{"compound": "Hg3Be5S7Se", "space_group": "P3m1", "method": "r2SCAN", "energy of formation [eV per atom]": -0.67}